The (001) surface of Ru4Pt3 (I4/mmm) was studied in r2SCAN meta-GGA, where its γ_surf equals 1.8 J/m^2.
PtGeS (Pca21) was studied in r2SCAN meta-GGA, where its E_form equals -0.7 eV per atom.
Within r2SCAN meta-GGA, NiPt3 (P-3m1) is found to have a crystal density of 18.51 g cm⁻³, a decomposition energy (negative if stable) of 16 meV per atom, a cohesive energy of 5.51 eV per atom and a density of states at the Fermi level of 0.75 per eV per atom.
Within r2SCAN+rVV10, the (0001) surface of Si7C7F (P-3m1) is found to have an electron affinity χ from a semilocal functional of 6.28 eV and a semilocal ionization energy of 7.91 eV.